crystal; symmetry; system; functional; remark; result
migration of the F atom deeper into tetragonal MoSi2 at its Si-terminated (112) surface; -; 1.2 F atoms/nm², from the lowest-energy site within 2.15 Å below the surface to the lowest-energy site at a depth of 2.15–4.3 Å; BEEF-vdW on rescaled rev-vdW-DF2 geometries; "not checked against measurements; a host atom moved far off its site"; overall energy barrier without zero-point correction 2.93 eV
a single Cu adatom on bare InP(110); -; unreacted with the surface; r²SCAN+rVV10; "this method missed its lab check; an atom lies within the surface"; energy released on adsorbing a free atom from vacuum (positive if exothermic) 2.75 eV
GaAs; F-43m; Zn on Ga's site at the As core of the 30° Shockley partial, Burgers vector 1/6⟨112⟩, line along ⟨110⟩, glide plane (111), core structure: glide set, with its core atoms paired along the line, one defect per 16.0 Å of line; r²SCAN; "this method missed its lab check in Si; includes the potential of a charged line, which depends on the cell"; Eb to the dislocation (q = -1, Eb > 0 attractive) 0.35 eV
Hf0.5Zr0.5O2:Mg (Pca2₁, 3.12% cation-site substitution, 1.56% of O sites vacant for charge balance); -; (001) layer biaxially strained by -3%, one Zr16Hf15MgO63 quasirandom cell, no configurational averaging; r²SCAN+rVV10; -; "average Bader charge of Mg 1.76 e; average Bader charge of Hf 2.72 e; average Bader charge of Zr 2.68 e; average Bader charge of O -1.36 e"
Ir; Fm-3m; free-standing 1.09 nm thick (110) film, 8 layers of atoms, upper face decorated with ordered chlorine adatoms (9.5 nm⁻²), J ∥ [1-10], T = 300 K; PBEsol + non-self-consistent spin-orbit coupling on rescaled r²SCAN geometries; "not checked against measurements; functionals differ widely on its moments; the adsorbed atoms are so close that they probably repel and overlap; for the clean film: a lower magnetic state may have been missed"; ballistic conductance normalised by that of the bare film for the same transport direction 1.00
the aqueous cleavage of the Si-H bond of SiH(SiH3)2-H (a cluster model of silicon) by water (helped by HF); -; 3 further explicit waters, etchant at 1 mol/L, an alternative to the lowest path found, direct path with no adduct; PBE0-D3(BJ)/SMD//B3LYP-D4; this method missed its lab check; Δ‡G at 25 °C (greatest increase from the reactants or any preceding local minimum) 129.0 kJ/mol
gas-phase dissociation ZnCl2(thf)⁻ → ZnCl2⁻ + THF; -; thf: tetrahydrofuran; ωB97M-V//ωB97X-D3(BJ); not checked against measurements; energy of dissociation at 0 K 0.27 eV
interstitial H in amorphous Ga-Zn oxide (Ga:Zn = 1:2); -; 156-atom sample no. 5, Fermi level at the conduction band minimum, against ½H2; HISS; "a learned potential made the glass; the activation energy is too high, to judge by measurements"; ΔEf(min) + ΔEm(long-range) for charge state +1 1.30 eV
the gas-phase ion-pair formation e⁻ + GaH2(AsH3) → GaH(AsH3)⁺ + H⁻ + e⁻; -; -; r²SCAN-D4//ωB97X-D3(BJ); not checked against measurements; thermodynamic energy threshold E_thr at 0 K 8.63 eV
Si(110) slab with H atoms on the remaining surface sites; -; band of the bend of SiH bonded to Ge and two Si (2 modes per cell) at the reacting site before the step SiH4(g) → SiH3* + H* (at two bonded surface atoms (bare Ge and bare Ge)), lateral cell size 1.3 nm²; r²SCAN+rVV10; -; "ω_harm (intensity-weighted mean) 620 1/cm; harmonic frequency with H replaced by D 459 1/cm"
a-Ga-Zn-O (cation ratio Ga:Zn = 5:1); -; Ga atom (bonded to 4 O at 1.79 to 1.89 Å) (the higher in coupling of 2 such), defect-free, melt-quenched sample 2; r²SCAN with semicore states; "such values missed their lab check; a learned potential made the glass"; C_Q(⁷¹Ga) 21.2 MHz
wz-ZnO with a cation-site Mg concentration of 16.7%; -; (0001) layer biaxially strained by -2%, one Zn40Mg8O48 quasirandom cell, no configurational averaging; r²SCAN+rVV10; not checked against measurements; "static dielectric tensor component ε11 = ε22 at constant strain (3 ∥ c) 7.69; κ33 (static, fixed strain) 8.35"
a-Ga-Zn-O (cation ratio Ga:Zn = 2:1); -; "O atom (bonded to 2 Ga and 1 Zn; 2.96 Å from the defect) at an O vacancy (charge +2; the missing O was bonded to 2 Ga and 1 Zn; nearest metals Zn at 2.6 Å, Ga at 2.9 Å, Ga at 3.0 Å, Ga at 3.1 Å and Ga at 3.2 Å)"; r²SCAN; "such values missed their lab check; a learned potential made the glass"; "¹⁷O quadrupolar coupling constant C_Q 5.58 MHz; EFG asymmetry parameter η 0.33"
m-ZrO2; -; H interstitial defect next to a Zr vacancy defect (H_i–Vac_Zr), ground-state configuration in each charge state; HSE; not checked against measurements; "formation energy change ΔE_form at the VBM for defect charge -3 and a -1.5% hydrostatic change in cell volume 120 meV; formation energy change ΔE_form at the VBM for defect charge -3 and a +1.5% hydrostatic change in cell volume -96 meV; change in defect formation energy at -2% biaxial strain in the (001) plane for charge state -3, with the Fermi level at the VBM 436 meV; change in defect formation energy at +2% biaxial strain in the (001) plane for charge state -3, with the Fermi level at the VBM -376 meV; ΔEf (q = -3, EF = E_VBM) at -1% strain under uniaxial stress along [100] 139 meV; ΔEf (q = -3, EF = E_VBM) at +1% strain under uniaxial stress along [100] -145 meV"
H-precovered AlN(0001); -; reaction GaCl(g) → GaCl* (adsorption of a growth species), 3/4 ML H, 1.00 nm² supercell; ωB97M-V//r²SCAN+rVV10; "not checked against measurements; includes a rearrangement of the surface; other bonds change too"; adsorption energy E_ads (negative if bound) -2.54 eV
aqueous equilibrium [Au(H2O)2]⁺ + C2O4²⁻ ⇌ [Au(C2O4)(H2O)]⁻ + H2O; -; ligand, in any protonation state: oxalate; PBE0-D3(BJ)/SMD//B3LYP-D4 with 12 explicit outer waters; "the same calculation in ωB97M-V/SMD missed its lab check; the method's mean absolute error on like measurements is 2.2 log units"; log10 K_assoc at T = 25 °C 4.2
interstitial H in a stack of amorphous SiO2 between Ru(0001) electrodes with 1.1 more O per nm²; -; 9.7 Å from the electrode's outer plane at interface 1, in the amorphous SiO2, 10.5×10¹³ per cm²; LAK; "one site in one model; a lone defect's would differ; only one void was searched; not checked against measurements"; defect formation energy at the electrode Fermi level, referenced to H2 molecules 1.82 eV
W; Im-3m; pure shear stress on the (112) plane in the [11-1] direction; r²SCAN; -; initial shear modulus 173 GPa
bare AlN(000-1)-2×2 surface with Al adatoms; -; neutral Ga atom on Al's site, 1.00 nm² slab cell; r²SCAN+rVV10; -; "mean length of the Ga atom's bonds to the host (in an adatom's place) 1.95 Å; average Ga–host bond length for Ga in the second atomic layer 2.01 Å; mean length of the Ga atom's bonds to the host (in the fourth atomic layer) 1.94 Å; mean distance from gallium in the sixth atomic layer to its bonded host neighbours 1.94 Å"
polar orthorhombic (Pca21) ZrO2 with Sr on 3.12% of the cation sites and compensating vacancies on 1.56% of the O sites; -; (111) film at -3% biaxial strain, one quasi-random Zr31SrO63 cell, uniform polarization reversal with oxygen crossing the cation planes, through Pbcm; r²SCAN+rVV10; -; "mean anion displacement relative to the cations 0.636 Å; average effective charge carried by an anion during switching -2.01 e"
gaseous AlCl(AsH3)⁺; -; doublet, cation of: (arsine)chloroaluminium; ωB97X-D3(BJ); -; "zero point energy (ZPE) 0.727 eV; lowest harmonic vibrational frequency 44 1/cm; highest harmonic vibrational frequency 2393 1/cm"
rutile polymorph of TiO2; -; (111) film, +1% biaxial strain, space group C2/c, ideal rutile axes with a ≤ b; r²SCAN+rVV10; "not checked against measurements; its symmetry isn't settled"; "length of lattice vector a 4.616 Å; length of lattice vector b 4.616 Å; lattice constant c 2.950 Å; cell volume divided by the number of formula units 31.42 Å³; maximum absolute deviation of the lattice angles α, β, γ from 90° 0.6 deg"
the reaction CHNH* → HCN* + H* on Si-terminated MnP-type RhSi(011) (axes b < a < c); -; -; harmonic transition-state theory on RPBE//rev-vdW-DF2; -; "log10 of the rate constant of the forward reaction in s⁻¹ at 200 °C -0.8; log10 of the rate constant of the forward reaction in s⁻¹ at 300 °C 1.6; log10 of the rate constant of the forward reaction in s⁻¹ at 400 °C 3.3; lg(k_rev/s⁻¹) at 300 °C, site-normalised, unit coverages 4.6"
wurtzite ZnO; -; (0001) film at 0% biaxial strain, lowest unconstrained path found for polarization reversal in 48 formula units; HSE06 on r²SCAN+rVV10 geometries; not checked against measurements; activation barrier for ferroelectric switching 60.4 meV per formula unit